Simulation summary

H on P's site in free-standing monolayer phosphorene by r2SCAN+rVV10 + SOC (remark: such values missed their lab check) → transition level above valence band (0/-1) 1.43 eV, transition level below conduction band (0/-1) -0.40 eV, transition level relative to the vacuum level (0/-1) -3.77 eV
a 3-layer stack of BN in Ab Bc Ab stacking, sites lettered from the bottom, anions in capitals by r2SCAN+rVV10 → spacing between the facing atomic planes of layers 1 and 2 (from the bottom) 3.280 Å, spacing between the facing atomic planes of layers 2 and 3 (from the bottom) 3.280 Å
crystalline SiGe (F-43m) containing 6.25 Al_Si impurities per hundred Si sites (1.5×10²¹ cm⁻³), ordered alloy, neutral dopants in a periodic supercell, undoped r2SCAN lattice parameters, without SOC by r2SCAN (remark: not checked against measurements) → Fermi level below the valence band edge 0.415 eV, Fermi level below the conduction band edge 1.122 eV
Mo2C in #60, Ru dissolved, chemical potentials bounded by the elemental phases or spontaneous vacancy formation, competing compounds not considered by RPBE on r2SCAN geometries (remark: the same calculation in r2SCAN missed its lab check; this route is in doubt) → equilibrium activation energy of diffusion by Mo vacancies, from its most stable site (Mo-rich) 4.73 eV, equilibrium activation energy of diffusion by Mo vacancies, from its most stable site (C-rich) 4.46 eV
gaseous V(CF3)Cl3⁺, singlet, cation of: trichloro(trifluoromethyl)vanadium by ωB97X-D3(BJ) → V-C distance 2.086 Å, V-Cl distance (center to ligand) 2.042 Å, C-V-Cl angle 102 degrees, smallest Cl-V-Cl angle 115 degrees, largest Cl-V-Cl angle 116 degrees
reaction Al(CH3)3* + CuCl* → Al(CH3)3Cl* + Cu* on Cu(111) by rev-vdW-DF2 (remark: this method puts whole depositions too far uphill) → reaction energy (each species adsorbed separately) 0.22 eV
amorphous In-Zn oxide (In:Zn = 1:3), In atom (bonded to 5 O; 3.93 Å from the defect) at an O vacancy (charge +2; the missing O was bonded to 2 In and 2 Zn; nearest metals In at 2.2 Å, Zn at 2.5 Å, Zn at 2.5 Å, In at 2.7 Å and In at 3.2 Å) by r2SCAN (remark: not checked against measurements; a learned potential made the glass; without the cell's charged background, about 0.2 eV higher per unit of positive charge; with the core hole its sign may differ) → initial-state In 1s binding-energy shift (relative to its element's mean in the defect-free film) 0.02 eV, initial-state In 1s binding-energy shift (relative to the same atom without the defect) -0.17 eV
Si2ON2 in #36, B_i by r2SCAN with HSE06 band edges (remark: a lower state may be missing; the host's gap may be too narrow) → transition level above valence band (-1/-2) 5.43 eV, transition level below conduction band (-1/-2) 1.18 eV
bare molybdenum (110) substrate, band of the antisymmetric Mo-N stretch of NH2 bonded to two Mo (one mode per cell) at the reacting site after the step NH3 → NH2* + H* (NH3 dissociates at a bond to H), simulation cell of 1.1 nm² by r2SCAN+rVV10 (remark: the product may have lower forms) → mean length of the stretching bonds 2.171 Å, Cartesian force constant between the bond's two atoms (along the bond) 7.6 eV/Å²
amorphous In-Ga-Zn oxide (In:Ga:Zn = 5:1:6), O atom (bonded to 3 In and 1 Zn; to 3 In without the defect; 3.36 Å from the defect) at an O vacancy holding one H (charge -1; as H on metal; the missing O was bonded to 4 In; nearest metals In at 1.7 Å, In at 2.2 Å, In at 2.3 Å, In at 2.6 Å and In at 3.7 Å) by LAK on r2SCAN geometries (remark: such values missed their lab check; a learned potential made the glass; it may ionize in a larger cell; metals trap two of the electrons, and in HSE06 such forms are almost never as stable as charge +1) → quadrupole coupling C_Q of ¹⁷O -2.69 MHz
wurtzite GaN in #186, N_i, charge +1, spin 1, about Cs symmetry, nucleus: Ga with 4 N at 1.90 to 1.96 Å, 1.96 Å from the atom with the most spin, mean of 3 alike by DD-PBE0 on HSE06 geometries (remark: the isotropic part lacks core polarization) → isotropic ⁶⁹Ga hyperfine coupling a 48.7 MHz, axial ⁶⁹Ga hyperfine coupling b (A∥ = a + 2b) 11.0 MHz
substitutional nitrogen impurity (N_O) in amorphous In-Ga-Zn-O of composition In:Ga:Zn = 1:3:2, O site, original bond lengths 1.87 Å (Ga), 2.07 Å (In), 2.07 Å (In) by r2SCAN (remark: a learned potential made the glass; not checked against measurements, and a related check on crystals missed; a single hole may be bound too weakly; one site in one model; the holes would rather be in the valence band) → effective correlation energy U 1.29 eV
TaNiTe2 in #53, r2SCAN-relaxed structure, c < b < a by HSE06 + Boltzmann transport with a constant mean free path (remark: the same calculation in r2SCAN missed its lab check; without dispersion, so weakly bound layers or chains may lie too far apart; so anisotropic that a polycrystal's value can lie far from the mean) → ordinary weak-field Hall coefficient at 295 K (negative if electron-like) (field along a) -14.0 ×10⁻¹⁰ m³/C, ordinary weak-field Hall coefficient at 295 K (negative if electron-like) (field along b) 18.5 ×10⁻¹⁰ m³/C, ordinary weak-field Hall coefficient at 295 K (negative if electron-like) (field along c) -30.2 ×10⁻¹⁰ m³/C, ordinary weak-field Hall coefficient at 295 K (negative if electron-like) (averaged over directions) -8.60 ×10⁻¹⁰ m³/C
splitting of Si(OH)F2-H at the Si-H bond by F⁻ under aqueous conditions, explicit solvation by 3 further H2O, 1 mol dm⁻³ etchant, by an associative mechanism by r2SCAN-D4/SMD//B3LYP-D4 (remark: this method missed its lab check; no saddle was found, so a constrained structure stands in for it) → Gibbs energy of the first transition state relative to the separated reactants (Si-F forms, 25 °C) 14.8 kJ/mol
single gas-phase pair of neutral Mn and Zr atoms, state: lowest found, energy reference: free atoms by scalar-relativistic Hartree-Fock (remark: not checked against measurements) → interaction energy (0.25 Å apart) 10251.8 eV, interaction energy (0.3 Å apart) 6794.6 eV, interaction energy (0.35 Å apart) 4512.3 eV, interaction energy (0.4 Å apart) 3130.0 eV, interaction energy (0.45 Å apart) 2252.1 eV, interaction energy (0.5 Å apart) 1650.1 eV
P21/c monoclinic phase of HfO2 with Al dopants on 6.25% of cation sites and Nb co-dopants on 6.25%, on a (001) polar-phase template at -2% epitaxial strain, in its own energetically favored orientation, one Hf28Al2Nb2O64 quasirandom configuration by r2SCAN+rVV10 → effective coordination number of O 3.3, mean bond length of O 2.089 Å
Al3Lu in #221, random distribution of aluminum vacancies, 8% of Al sites, equivalent to 5.8 per 100 total lattice sites by PBEsol → density 5.77 g/cm³, volume change from the perfect crystal with as many sites (uncertain by 0.5 points or more) -0.5 %
the reaction Al(C2H5)3* → Al(C2H5)2* + C2H5* on Al-terminated θ-CuAl2(001) precovered with 1.1 acac per nm², 1.83 nm² cell, acac: acetylacetonate by harmonic transition-state theory on r2SCAN+rVV10//rev-vdW-DF2 (remark: the same calculation in rev-vdW-DF2 missed its lab check on clean surfaces' barriers; may be too fast, as any rise to the separated fragments isn't counted) → log10 of the reaction probability per collision from the gas (300 °C, if the layer doesn't block it) 0.0
amorphous multicomponent oxide with In, Ga and Zn cations in a mole ratio of 1:1:4, hydroxyl's H at interstitial H (charge -1; with two electrons trapped on metals) by HSE06 on r2SCAN geometries (remark: such values missed their lab check, which had only other elements; a learned potential made the glass; most sites may ionize in a larger cell; some sites aren't minima in HSE06; some sites include a lasting rearrangement of the glass; most sites are probably less stable than at charge +1) → size of the quadrupole coupling C_Q of ²H (mean over 16 sites) 0.244 MHz, size of the quadrupole coupling C_Q of ²H (lowest of 16 sites) 0.156 MHz, size of the quadrupole coupling C_Q of ²H (highest of 16 sites) 0.297 MHz, scatter (1σ) of the size of the quadrupole coupling C_Q of ²H (over 16 sites) 0.046 MHz
180°-twisted SnSe2 bilayer with AbC AcB stacking, under -2% biaxial strain, stacking listed bottom to top, anions in uppercase by optB86b-vdW (remark: not checked against measurements; sensitive to the choice of valence shells) → interlayer spacing between the facing atomic planes 2.980 Å
an O vacancy near the interface of amorphous HfO2 on amorphous Al2O3, 5.5 Å into the amorphous HfO2 from interface 1, total charge +1, reaction: H in the O vacancy → the vacancy + H on a nearby anion by HSE06 (remark: one path at one site in one model; not checked against measurements) → forward barrier 3.04 eV, reverse barrier 1.03 eV, reaction energy (final less initial state) 2.01 eV
CH3C(CH)O(ads) → CH3CO(ads) + CH(ads) on Ru(0001) by rev-vdW-DF2 (remark: not checked against measurements) → reaction energy (each species adsorbed separately) -0.24 eV
diamond cubic Si in Fd-3m, Zn on Si's site next to interstitial F, charge +1, spin 1, about Cs symmetry, nucleus: Si with 4 Si at 2.34 to 2.36 Å, 3.68 Å from the atom with the most spin by HSE06 (remark: the ground state is unsure; not fully relaxed; sensitive to the k-mesh; the isotropic part lacks core polarization) → principal ²⁹Si hyperfine value (smallest in size) -4.80 MHz, principal ²⁹Si hyperfine value (middle in size) -5.20 MHz, principal ²⁹Si hyperfine value (largest in size) -14.1 MHz
amorphous multicomponent oxide with In, Ga and Zn cations in a mole ratio of 3:1:1, Ga atom (bonded to 4 O; 3.23 Å from the defect) at interstitial H (charge -1; as H on metal; nearest metals In at 1.9 Å, In at 1.9 Å, Ga at 2.7 Å, Zn at 3.0 Å and Zn at 3.0 Å) by HSE06 on r2SCAN geometries (remark: such values missed their lab check; a learned potential made the glass; usually not the lowest form at this charge; includes a lasting rearrangement of the glass) → quadrupole coupling C_Q of ⁷¹Ga -20.3 MHz
Cu monomer on Ta(110) with a quarter of the first-layer atoms replaced by Co by transition-state theory on r2SCAN+rVV10 with PBEsol's prefactor (remark: not checked against measurements; the slab's magnetism may be an artefact; the added element's arrangement is assumed) → rate per path of hopping in the easiest direction (25 °C) 510 s⁻¹, rate per path of hopping in the easiest direction (100 °C) 45000 s⁻¹, rate per path of hopping in the easiest direction (250 °C) 7.4e+06 s⁻¹, rate per path of hopping in the easiest direction (400 °C) 1.2e+08 s⁻¹
MgF2(110), reaction Mg(OCH3)* + F* → Mg vacancy + MgF(OCH3)(g) at a top Mg atom (originally bonded to 5 F), 1.58 nm² cell by rev-vdW-DF2//r2SCAN+rVV10 (remark: not checked against measurements) → desorption energy of the etch product 5.46 eV
single gas-phase pair of neutral Al and Re atoms, state: lowest found, energy reference: free atoms by scalar-relativistic Hartree-Fock (remark: not checked against measurements) → interaction energy (0.25 Å apart) 9175.1 eV, interaction energy (0.3 Å apart) 5834.2 eV, interaction energy (0.35 Å apart) 3906.5 eV, interaction energy (0.4 Å apart) 2722.1 eV, interaction energy (0.45 Å apart) 1945.2 eV, interaction energy (0.5 Å apart) 1408.2 eV
the gas-phase reaction PH2(hmds) → PH + SiMe3(NHSiMe3), hmds: bis(trimethylsilyl)amido by CCSD(T)//PBE0-D3(BJ) (remark: not checked against measurements; the products need a change of spin) → activation enthalpy at 298 K (one step) 225.0 kJ/mol
am-SiO2 with 4.1 F per nm² of surface, top Si atom (originally bonded to 3 O and 1 F) carrying 1 hfac (the surface has 1 F fewer), cell area 1.45 nm² by r2SCAN+rVV10 (remark: one patch of a glass that a learned potential made) → Bader charge of the Si atom 3.37 e, total Bader charge of the ligands -0.86 e, outward displacement of the Si atom 0.02 Å, length of the Si atom's shortest bond to the surface 1.60 Å, number of the Si atom's remaining bonds to the surface 3
monoclinic (P21/c) HfO2 with La on 12.5% of the cation sites and compensating vacancies on 3.12% of the O sites, clamped to the polar phase's (111) plane at +2% biaxial strain, in its own lowest orientation, one quasi-random Hf28La4O62 cell by r2SCAN (remark: not checked against measurements) → shortest edge of the pseudocubic cell 5.057 Å, middle edge of the pseudocubic cell 5.205 Å, longest edge of the pseudocubic cell 5.350 Å
amorphous In-Ga-Zn oxide (In:Ga:Zn = 1:2:1), O atom (neighbours Ga at 1.83 Å (which has 4 O), Ga at 1.89 Å (4 O), Zn at 1.92 Å (4 O); 2.41 Å from the defect) at an O vacancy (charge 0; the missing O was bonded to 3 Ga; nearest metals Ga at 1.5 Å, Ga at 1.7 Å, Ga at 2.6 Å, Ga at 3.4 Å and Zn at 3.4 Å) by r2SCAN (remark: not checked against measurements; a learned potential made the glass; with the core hole its sign may differ) → initial-state O 1s binding-energy shift (relative to its element's mean in the defect-free film) 0.24 eV, initial-state O 1s binding-energy shift (relative to the same atom without the defect) 0.39 eV
gaseous APTES, name: (3-aminopropyl)triethoxysilane by ωB97M-V//ωB97X-D3(BJ) → N 2p share of the orbital emptied by vertical ionization 71 %, C 2p share of the orbital emptied by vertical ionization 15 %, H 1s share of the orbital emptied by vertical ionization 5 %, N 2s share of the orbital emptied by vertical ionization 4 %, root-mean-square radius of the orbital emptied by vertical ionization 1.5 Å